Simulation summary

In2BP3O12 (P63/m) by r2SCAN → enthalpy of formation -2.3 eV atom⁻¹
Rb2Sn2O3 (Pmma, orthorhombic) by r2SCAN → computed VBM–CBM gap 1.8 eV
TiN on 1.9 nm HfO2 and 0.7 nm SiO2, oxygen plane with 3 N, contact plane with 2 Al and 2 Ga by PBEsol → interface separation work (W_sep) 6.14 J/m2
BiOF (P-43m), ion: F, by: vacancy, directions: 3 by PBEsol (on a learned potential's structures, which DFT didn't relax again where its forces were small, with any size correction from that potential's own relaxations) → E_m (F vacancy, 3D) 0.36 eV
Li4TeI2 (P-3m1, trigonal) by r2SCAN+rVV10 → enthalpy of formation -1.2 eV atom⁻¹
zinc-blende ZnSe (F-43m) by r2SCAN → high-frequency dielectric constant ε_∞ (r2SCAN) 6.39 [observed: electronic permittivity 5.7]
CaLu2Se4 (R-3m, rhombohedral) by HSE06+D3 → computed minimum direct band gap 2.95 eV, mass density 6.57 g/cm3 [observed: CaLu2Se4 (rhombohedral): density 6.1 g/cm³ (X-ray)]
Sr3In2O5Br2(001) slab (I4/mmm, tetragonal) by HSE06, with the vacuum from r2SCAN+rVV10 → IP_HSE06 6.69 eV, HSE06 electron affinity of the most stable surface 3.47 eV
Pt2PdGa (P4/mmm) by r2SCAN → mass density 15.86 g/cm3, energy relative to competing phases 33 meV atom⁻¹, cohesion energy 5.03 eV atom⁻¹, density of states at the Fermi level 0.86 per eV per atom
10 µm of 2H-GaN, doped to 1e16 cm⁻³ by PBEsol → energy above the parent binary compounds 0.0 meV atom⁻¹
CsSrH3 (Pm-3m, cubic), gap: HSE06, wavelength: 589, thickness: 500 by r2SCAN+rVV10 with independent particles and HSE06's gap → ε_∞ (IPA) 2.97
C-doped AlN by HSE06 with charge correction, and PBE+U band edges corrected to HSE06 → transition level referenced to the VBM 1.693 eV